Ag$_{2}$AuZn$_{2}$ [Immm, #71]
functional: r²SCAN
silver 4d density of states at the Fermi energy per eV per silver atom: 0.037
gold 5d density of states at the Fermi energy per eV per gold atom: 0.044
zinc 3d density of states at the Fermi energy per eV per zinc atom: 0.005

CaMg$_{4}$Cu$_{2}$ [Cmmm, #65]
functional: r²SCAN
calcium 3d density of states at the Fermi energy per eV per calcium atom: 0.58
copper 3d density of states at the Fermi energy per eV per copper atom: 0.070

HfCoRuGa [F$\bar{4}$3m, #216]
functional: r²SCAN
hafnium 5d density of states at the Fermi energy per eV per hafnium atom: 0.038
cobalt 3d density of states at the Fermi energy per eV per cobalt atom: 0.15
ruthenium 4d density of states at the Fermi energy per eV per ruthenium atom: 0.095
gallium 4s density of states at the Fermi energy per eV per gallium atom: 0.00
gallium 4p density of states at the Fermi energy per eV per gallium atom: 0.015

LaSc$_{2}$Ga$_{4}$ [Immm, #71]
functional: r²SCAN
lanthanum 5d density of states at the Fermi energy per eV per lanthanum atom: 0.72
lanthanum 4f density of states at the Fermi energy per eV per lanthanum atom: 0.087
scandium 3d density of states at the Fermi energy per eV per scandium atom: 1.08
gallium 4s density of states at the Fermi energy per eV per gallium atom: 0.022
gallium 4p density of states at the Fermi energy per eV per gallium atom: 0.22